DFT results

r²SCAN gives orthorhombic ScIn₂AlN₄ (Amm2, #38) a formation enthalpy of -0.88 eV per atom.
MACE-MPA-0 (machine-learned potential) gives orthorhombic PbGe₂Si₅ (Pmm2, #25) a formation enthalpy of 0.16 eV per atom.
DFT-LDA gives tetragonal Ru₂Ni₄AlGe₅ (I4/mmm, #139) (remark: doubtful: it includes the strain energy of another functional's geometry) a formation enthalpy of -0.25 eV per atom.
DFT-LDA predicts that hexagonal Y₃Ni₂CuAl₃ (P6̄2m, #189) (remark: doubtful: it includes the strain energy of another functional's geometry) has a formation enthalpy of -0.56 eV per atom.
GGA-PBEsol predicts that tetragonal Zr₂AuZn (P4/mmm, #123) has a formation enthalpy of -0.40 eV per atom.
r²SCAN gives tetragonal TaPdRhAl (I4/mmm, #139) a formation enthalpy of -0.73 eV per atom.
AM05 gives orthorhombic Zn₂InPN₄ (Pmn2₁, #31) (remark: doubtful: it includes the strain energy of another functional's geometry) a formation enthalpy of -0.33 eV per atom.
rSCAN gives TiAuZn2 (Fm-3m) a formation enthalpy of -0.23 eV per atom.
HSE gives trigonal HfWSe₂Te₂ (P3m1, #156) (remark: doubtful: it includes the strain energy of another functional's geometry) a formation enthalpy of -0.64 eV per atom.
RPA@r2SCAN gives ScRhSe (F-43m) a formation enthalpy of -1.08 eV per atom.
r2SCAN+D3(BJ) gives tetragonal Ba₂MgS₂Br₂ (I4/mmm, #139) (remark: doubtful: it includes the strain energy of another functional's geometry) a formation enthalpy of -2.38 eV per atom.
HSE predicts that trigonal VHf₂S₃Se₃ (P3m1, #156) (remark: doubtful: it includes the strain energy of another functional's geometry) has a formation enthalpy of -1.39 eV per atom.
WC gives monoclinic ordered YSi₀.₇₅Ge₀.₂₅ (Cm, #8) (remark: doubtful: it includes the strain energy of another functional's geometry) a formation enthalpy of -0.95 eV per atom.
GGA-PBEsol predicts that triclinic Nb₄N₄SO₃ (P1, #1) has a formation enthalpy of -1.55 eV per atom.
SevenNet-0 (machine-learned potential) gives hexagonal Lu₂In (P6₃/mmc, #194) a formation enthalpy of -0.33 eV per atom.
MACE-MPA-0 (machine-learned potential) predicts that trigonal RbScZnBr₆ (P312, #149) has a formation enthalpy of -1.61 eV per atom.
vdW-DF predicts that La3Y3Zn3AlGa2 (Imm2) has a formation enthalpy of -0.45 eV per atom.
HSE predicts that trigonal Ta₄W₂Ru₃ (P3̄m1, #164) (remark: doubtful: it includes the strain energy of another functional's geometry) has a formation enthalpy of -0.22 eV per atom.
HSE gives trigonal strontium aluminosilicate (SrAl₂Si₂O₈) (P3̄, #147) a formation enthalpy of -3.14 eV per atom.
r²SCAN predicts that Ti3TaO (Pm-3m) has a formation enthalpy of -1.16 eV per atom.
MACE-MPA-0 (machine-learned potential) gives monoclinic Ti₂Bi₅O₁₂ (C2/m, #12) a formation enthalpy of -1.96 eV per atom.
DFT-LDA gives rhombohedral NbV₂C₂ (R3̄m, #166) a formation enthalpy of -0.56 eV per atom.
HSE gives orthorhombic TiNb₂ (Cmcm, #63) a formation enthalpy of 0.08 eV per atom.
r²SCAN gives trigonal HfTi₃Si₂C₆ (P3m1, #156) a formation enthalpy of -0.27 eV per atom.